Si2N2O on Si(001), Si atom (bonded to 1 N at 1.76 Å and 3 Si at 2.35 to 2.47 Å; 1.3 Å from the defect's centre; 0.7 Å into the Si from the interface) at an O vacancy (charge 0; 0.5 Å into the amorphous Si2N2O from the interface) in a stack
functional: r²SCAN ΔSCF on HSE06 geometries
remark: atoms' shifts narrowly missed their lab check; one small model of the interface; the frozen core made Si's shifts 12% too large in test molecules
Si 2p BE shift (zero at the mean line inside defect-free Si): 0.81 eV